crystal  space group  case  theory  remark  result
TaRu5  C2/c, No. 15  neutral antisite Ru on the Ta sublattice, 36-atom supercell  HSE06  -  density of states within about 0.4 eV of the Fermi level 0.764 states/eV per atom
Ta2NbCN2  P3m1  (11-20) surface, 7.4 Å film  r²SCAN+SOC  -  calculated band gap 0.0 eV
AgAl  Fd-3m, No. 227  In replacing Al, sublattice concentration 1/16  AM05  doubtful: it includes the strain energy of another functional's geometry  substitution energy 0.4 eV
CaO4Cl2  -  neutral Cl monovacancy in a sheet, 28-atom supercell  PBEsol  doubtful  ionization energy 4.1 eV
Mo2WAl3O12  C2/m, No. 12  -  PBEsol  doubtful: the cells may differ in a second way, such as a distortion that only some of them made, so their differences needn't come from the stated change  density of states within about 0.4 eV of the Fermi level 0.171 states/eV per atom; energy of mixing from WAlO4 and MoAlO4 in the Cmmm structure -30.86 meV/atom
InSnSe3  P-31m, No. 162  -  HSE06+D3  -  lattice constant a 6.772 Å; lattice constant c 7.120 Å; density 5.525 g/cm³; mean distance to the nearest neighbour 2.592 Å; mean spacing of the layers 7.120 Å
La6RhCo2  P-31m  Zr substituting for La, 1 in 18  r²SCAN+rVV10+SOC  -  density of states within about 0.4 eV of the Fermi level 0.929 states/eV per atom
ordered Cs0.4Li0.6At  C2/m, No. 12  Pb replacing Li (6-fold site), sublattice concentration 1/9  HLE16  -  calculated widest gap near the Fermi level 2.320 eV; calculated gap between filled and empty levels 1.452 eV
Ag8Ge  -  (100)-oriented film, about 9 Å thick, with lithium in place of the outermost silver  HSE06  doubtful  density of states within about 0.2 eV of the Fermi level 0.373 states/eV per atom
Zr2CoNi2PdGe3  Amm2, No. 38  -  HSE06  -  energy of formation -0.6 eV/atom
MgTiN2(11-20) surface  R-3m, No. 166  10.5 Å thick layer  HSE06  -  electron affinity 2.9 eV
In4AlGaP4Sb2  Cm  -  PET-OMAD-S (machine-learned potential)  -  bulk modulus 59 GPa
Ca4CdHg3Ge4  I-42m  -  r2SCAN  -  density of states within about 0.4 eV of the Fermi level 0.255 states/eV per atom; energy of mixing from CaHgGe and CaCdGe in the P4/nmm structure -1.000 meV/atom
CaAg2GeS4(100) surface  I222, No. 23  10.2 Å thick layer  HSE06  -  electron affinity 4.4 eV
ZnCrAlS4  Imma, No. 74  neutral antisite Cr on the Al sublattice, 28-atom supercell, elemental reference states  vdW-DF-cx  doubtful: it includes the strain energy of another functional's geometry  defect formation energy 1.1 eV
Mn2CoAl  P4mm, No. 99  -  BEEF-vdW  doubtful: it includes the strain energy of another functional's geometry  energy of formation -0.1 eV/atom